First-principles data

Task: estimate the r2SCAN meta-GGA result for LaMnSi in P4/nmm.
Answer: cell volume per atom 22.2 Å3/atom